DFT results

Formula	Symmetry	Theory	V/N [A^3/atom]
HfGeSi4N8	Pm, no. 6	DFT-PBE	12